{"formula": "initially bare Ru(10-10), then modified (added O: 13.1 per nm²)", "case": "recoil ejection of RuO from the surface, kick along the outward normal to the group RuO as a whole with ligands that it shared with its neighbours, which has 8 Ru-Ru, 2 Ru-O and 2 O-Ru bonds to the surface and whose Ru lies 1.59 Å below the highest atom, 0.92 nm² cell at 0 K, one trajectory after a recoil of 10.74 eV", "xc": "r2SCAN molecular dynamics", "normal component of the RuO kinetic energy after 13.91 fs [eV]": 8.74, "normal component of the RuO kinetic energy after 27.79 fs [eV]": 7.09, "normal component of the RuO kinetic energy after 42.79 fs [eV]": 6.09, "normal component of the RuO kinetic energy after 59.58 fs [eV]": 4.42, "normal component of the RuO kinetic energy after 80.44 fs [eV]": 2.67, "normal component of the RuO kinetic energy after 107.44 fs [eV]": 1.29}